ωB97X-D3(BJ) run on GeCl2 + GeH3 → GeCl + GeH3Cl (abstraction, gas phase) finished: new Ge–Cl bond length in the second product = 2.15 Å, Ge-Cl Mayer BO (bond formed, product 2) = 1.01, q(Ge) (Hirshfeld, second product) = 0.33 e
ωB97X-D3(BJ) run on the transition state of the gas-phase ligand exchange MoCl4 + GeH4 → MoHCl3 + GeH3Cl, triplet path finished: incipient Ge–Cl bond distance = 2.57 Å, Mayer bond order between the bond-forming Ge and Cl atoms = 0.38